Simulation summary

Calculations on a regular C-C bond with added Cl near the interface of SiO2 on the polar faces of 4H-SiC (model 4) (1.1 Å into the 4H-SiC from interface 1, the Si face, (0001), of 4H-SiC against SiO2) with HSE06 (remark: one site in one model; the passivant doesn't stay bonded at the defect; its depth differs with its charge; not checked against measurements) yield a ΔE_rxn of passivation by atom exchange with molecular Cl2 (< 0 if exothermic, mid-gap Fermi level in 4H-SiC) of 1.12 eV and a ΔE_pass for HCl → 1/2 H2 passivation (exothermic < 0), E_F at midgap of 4H-SiC of 2.10 eV.
With r2SCAN+rVV10//rev-vdW-DF2, we obtain for the surface reaction [Rh(CH3C(O)CHC(CH2)O)(acac)]_ad → [Rh(acac)]_ad + [CH3C(O)CHC(CH2)O]_ad on the (100) facet of Rh (acac: acetylacetonate) (remark: the same calculation in rev-vdW-DF2 missed its lab check; DFT didn't follow the whole path) a forward activation barrier from the adsorbed reactant of 1.29 eV.
Calculations on a defect pair of Be on the Si site and Ti on the Si site in 4H-SiC (4H polytype, charge -1, spin 1/2, on the hexagonal site of Si and the quasi-cubic site of Si, about C1 symmetry, nucleus: C with 3 Si at 1.86 Å, with the most spin) with r2SCAN on HSE06 geometries (remark: in a test radical the isotropic part was over 25% off the all-electron value) yield a ¹³C isotropic hyperfine parameter a_iso of 108 MHz and a dipolar ¹³C hyperfine coupling constant T (A∥ = a_iso + 2T) of 51.0 MHz.
Calculations on a defect pair of Ga on the Al site and Si on the Al site in theta-Al2O3 (charge 0, spin 1/2, on the Al site with 4 O at a mean 1.77 Å and the Al site with 4 O at a mean 1.77 Å, about C1 symmetry, nucleus: O with 1 Si at 1.68 Å and 2 Al at 1.90 to 1.95 Å, 1.68 Å from the atom with the most spin) with r2SCAN on HSE06 geometries (remark: this charge is never the stable one; in a test radical the isotropic part was over 25% off the all-electron value) yield an isotropic part of the ¹⁷O hyperfine tensor of -90.8 MHz and a uniaxial hyperfine constant b of the oxygen-17 nucleus (A∥ = a + 2b) of -7.16 MHz.
With r2SCAN ΔSCF on r2SCAN+rVV10 geometries, we obtain for a surface Mo atom (bonded to 2 O and 10 Mo, and to O of the adsorbate; 1.1 Å below the adsorbate-free surface's top heavy atom) beside reacted BuPO3H2 (split into C4H10O3P (on Mo) and H (on O)) on Mo(110)-(2×1)-O (θ = 1/2, 3-fold hollow sites) (coverage 0.55 per nm²) (remark: its lab check passed, but had no case like this; other products may be lower) an E_B(Mo 3d5/2) (E_F = 0, calibrated to one experimental line) of 228.37 eV, a Mo 3d5/2 binding energy shift relative to the substrate peak of 0.48 eV, a Mo 3d5/2 initial-state shift vs. the substrate line of 0.57 eV and a final-state contribution to the Mo 3d5/2 core-level shift relative to the substrate peak of -0.09 eV.
Calculations on Ir growth on Ir(100) by thermal ALD, half-cycle A: Ir(acac)(CO)2, half-cycle B: O3 (doses: 10 Pa for 2 s then 100 Pa for 10 s, with 5 s purges, acac: acetylacetonate) with a mean-field microkinetic model on r2SCAN+rVV10//rev-vdW-DF2 (worse than guessing on published processes) (remark: this model missed its lab check; the model has no sink for the precursor's carbon, so any that stays limits growth; self-limited growth) yield a net growth per cycle (GPC) of Ir at 100 °C of 2.9 atoms/nm², a net growth per cycle (GPC) of Ir at 200 °C of 2.9 atoms/nm², a net growth per cycle (GPC) of Ir at 300 °C of 2.8 atoms/nm² and a net growth per cycle (GPC) of Ir at 400 °C of 2.6 atoms/nm².
Calculations on a wurtzite Al0.67Sc0.33N(0001) thin-film capacitor with its top and bottom Pt(111) electrodes shorted together (8 cation planes thick, ordered alloy with zigzag chains of the rarer cation, fcc Pt strained to fit the film, abrupt single-domain model, with Sc in place of all the outermost cations at its top interface, polarized away from the top interface) with TASK on r2SCAN+rVV10 geometries (remark: the same calculation in HSE06 missed its lab check) yield an electron barrier height for polarization directed away from the interface of 2.77 eV, an n-type Schottky barrier with polarisation pointing towards the interface of 2.63 eV, a φ_Bp at the interface where P points from the electrode into the film of 1.04 eV and a hole barrier Φ_h at the interface with positive bound polarization charge of 1.18 eV.
Calculations on interstitial C near the interface of amorphous HfO2 on amorphous In3GaZn2O8 (0.9 Å into the amorphous In3GaZn2O8 from interface 2, bonded to 3 O at charge +4, bonded to 1 In + 2 O at charge +2) with TASK (remark: one site in one model; includes a wider rearrangement of the stack; not converged with the cell's size; its depth differs with its charge; the same calculation in HSE06 missed its lab check) yield an effective correlation energy U_eff at charge state +3 of -2.41 eV.
Calculations on substitutional nitrogen (N_O) with additional hydrogen near the a-HfO2/a-In2O3 heterointerface (0.6 Å into the amorphous In2O3 from interface 1) with HISS (remark: one site in one model; the glass itself may hold the carrier; the passivant doesn't stay bonded at the defect; includes a wider rearrangement of the stack; an unsure charge correction; its depth differs with its charge; the same calculation in HSE06 missed its lab check) yield a trap energy E_T − E_V for the +6/0 transition, with respect to the a-In2O3 valence band of 2.48 eV.
Calculations on a defect pair of Al on the Hf site and a vacancy on the O sublattice in ferroelectric orthorhombic HfO2 (charge +2, spin 1/2, on the O site with 4 Hf at a mean 2.18 Å, about C1 symmetry, nucleus: Hf with 7 O at 2.05 to 2.28 Å, 3.7 Å from the atom with the most spin) with PBEsol on HSE06 geometries (remark: the electron may be partly the host's own) yield a ∫(ρ↑ − ρ↓) dV over the atom's Voronoi cell of 0.000 electrons.
Calculations on a Cl atom (bonded to Si) of intact adsorbed SiH3Cl on bare, unpassivated (001) surface of the C54 polymorph of TiSi2 (coverage 0.64 per nm²) with r2SCAN on r2SCAN+rVV10 geometries (remark: the thin slab distorts; the surface is metastable, as it has a lower form; at best metastable, as a reacted form is lower) yield a ground-state partial charge on Cl from Bader analysis of -0.77 e, a Cl Bader charge (core-hole state, incl. hole charge) of -0.06 e and an extra electrons in the adsorbate's Bader volumes with the core hole relative to the ground state (overestimate of charge transfer) of 0.56.
With harmonic transition-state theory on optB88-vdW//rev-vdW-DF2, we obtain for the reaction Ni(EtCp)2* → Ni(cyclo[C(CHCH3)CHCHCHCH])(EtCp)* + H* on Ni/Si-terminated NiSi(111) precovered with 1.3 (EtCp) per nm² (1.54 nm² cell) (remark: the same calculation in rev-vdW-DF2 missed its lab check on clean surfaces' barriers; any barrier to entering the layer is left out) a decadic logarithm of the reactive sticking coefficient at 300 °C in the absence of blocking by the layer of 0.0.
With r2SCAN, we obtain for interstitial O paired with Mn substituting for Cu in CuAl2 intermetallic (I4/mcm) (θ phase structure, 96-site supercell, 3.12 Å apart, sharing 2 host neighbours, O beside 4 Al) (remark: not checked against measurements; the functionals find different magnetic states) a binding energy of the complex (positive if association is favoured) of -0.063 eV.
Calculations on an O atom (bonded to 3 Ga at 1.87 to 1.91 Å) in gallium zinc oxide (amorphous, 5 Ga per 1 Zn) (defect-free, quenched sample 3) with r2SCAN (remark: such values missed their lab check; a learned potential made the glass; the sign means little, as η is near 1) yield a ¹⁷O NMR quadrupolar coupling parameter C_Q of 3.71 MHz and an asymmetry parameter of the nuclear quadrupole interaction of 0.95.
Calculations on the etch reaction BaF2(s) + 2 H2(g) → BaH2(g) + 2 HF(g) of bulk crystalline BaF2 (Fm-3m) with RPBE//r2SCAN+rVV10 (remark: only r2SCAN+rVV10 has a lab check's verdict) yield an overall energy of reaction per atom etched of 7.44 eV.
Calculations on the AcOH-assisted H₂O cleavage of the Si-N bond of Si(NHSiH3)2F-NHSiH3 in water (Si₃N₄ cluster model) (3 further explicit waters, etchant at 1 mol/L, associative path) with ωB97M-V/SMD//B3LYP-D4 (remark: this method missed its lab check; ωB97M-V's Si-N barriers are far below those from measured etch rates) yield a contribution of the gas-phase electronic energy to Δ‡G at T = 25 °C of -11.2 kJ mol⁻¹, a ΔΔG‡_solv (continuum model, 25 °C) of -9.0 kJ mol⁻¹, a zero-point component ΔE_ZPE of the Gibbs activation energy at 25 °C of 1.7 kJ mol⁻¹, a thermal enthalpy contribution to the Gibbs free energy of activation at 25 °C of -1.7 kJ mol⁻¹ and a −TΔS contribution to ΔG‡ at 25 °C of 61.2 kJ mol⁻¹.
With DD-PBE0 on HSE06 geometries, we obtain for a defect pair of N on the O site and N on the O site in baddeleyite (ZrO2) (charge +3, spin 1/2, on the O site with 3 Zr at a mean 2.09 Å and the O site with 3 Zr at a mean 2.09 Å, about C1 symmetry, nucleus: Zr with 5 O at 2.01 to 2.13 Å and 2 N at 2.30 to 2.36 Å, 2.3 Å from the atom with the most spin) (remark: the isotropic part is numerically unsure by about 3 MHz; the isotropic part lacks core polarization) an isotropic component of the ⁹¹Zr hyperfine tensor of 25.7 MHz.
With r2SCAN on r2SCAN+rVV10 geometries, we obtain for the adsorbed product of the step OH* + tBuOH → OtBu* + H2O on hydroxylated wurtzite ZnO(0001), with 5.6 bridging OH per nm² (coverage 0.92 per nm²) (remark: the slab has an unscreened polarization field; the product may have lower forms) a change in vacuum level on adsorption (after minus before) of 0.18 eV.
Calculations on a Pca2_1 Hf0.5Zr0.5O2(111) ferroelectric capacitor with Pt(111) electrodes under short-circuit boundary conditions (6 cation planes thick, ordered alloy, fcc Pt strained to fit the film, abrupt single-domain model, polarization counted from cubic fluorite, with 1/2 H added for each outermost cation at its top interface, polarized toward the top interface) with PBEsol with a finer k-mesh on r2SCAN+rVV10 geometries (remark: the same calculation in HSE06 missed its lab check; an electrode reconstructed) yield an electron barrier height for polarization directed away from the interface of 2.10 eV, an n-type Schottky barrier with polarisation pointing towards the interface of 1.91 eV, a φ_Bp at the interface where P points from the electrode into the film of 1.92 eV and a hole barrier Φ_h at the interface with positive bound polarization charge of 2.11 eV.
With binary-encounter-Bethe (BEB) theory on G0W0 levels//ωB97X-D3(BJ), we obtain for gaseous NbF4(NHMe) (name: tetrafluoro(methylamido)niobium) (remark: not checked against measurements) a k_iz (Maxwellian, T_e = 2 eV) of 1e-16 m³/s, a k_iz (Maxwellian, T_e = 3 eV) of 1.2e-15 m³/s, a k_iz (Maxwellian, T_e = 5 eV) of 1e-14 m³/s and a k_iz (Maxwellian, T_e = 10 eV) of 6.9e-14 m³/s.
With r2SCAN, we obtain for an aluminum–nitrogen divacancy in wurtzite AlN (net spin 1 μB at charge -1 and 0 μB at charge -2) (remark: the carrier changes its orbital on the way; from an extrapolated curve; such barriers missed their lab check, and real ones can be far lower) a classical hole-capture energy barrier from the crossing of the configuration-coordinate curves, initial charge -2 of 0.32 eV.
Calculations on the reaction Si-Si + HBr → Si-Br + H-Si of one molecule with one Si-Si bond in Si40C44H60 model of a-SiC:H at 42 at% H (mean over 3 typical bonds) with rev-vdW-DF2 on r2SCAN+rVV10 geometries (remark: the same calculation in r2SCAN+rVV10 missed its lab check on reaction energies; the glass is a bond-switching model; many such bonds gave no path) yield an energy of reaction from the separated gas molecule and glass, negative when energetically favored of 0.61 eV.
Calculations on the transition state of the gas-phase reaction MoH2Cp2 + Si(NH2)(OSiH3)3 → MoH2(NH2)Cp + Si(OSiH3)3(cyclo[CHCHCHCHCH]) (singlet path; second reactant: a molecular model of an amino group on oxide; surface modeled: silicon oxynitride) with ωB97X-D3(BJ) (remark: another of the model's groups binds in the highest saddle, which may lie too low) yield a Mo···C separation in the bond undergoing cleavage of 2.65 Å, a MBO of the breaking Mo–C bond of 0.51, a Si···N separation in the bond undergoing cleavage of 1.84 Å, a MBO of the breaking Si–N bond of 0.95, a Mo-N distance (forming bond) of 2.20 Å and a MBO(Mo···N) for the bond being formed of 0.55.
Calculations on a C atom (bonded to 3 H and N; one of 8 alike) of intact adsorbed Zr(NMe2)4 on SiO2(101) (α-cristobalite, 4.9 F nm⁻²) (coverage 0.61 per nm²) with HSE06 ΔSCF on r2SCAN+rVV10 geometries (remark: its lab check passed, but had no case like this; at best metastable, as a reacted form is lower) yield a binding energy E_b of the carbon 1s level with respect to the vacuum level of the surface without adsorbates (calibrated to one measured line) of 291.43 eV.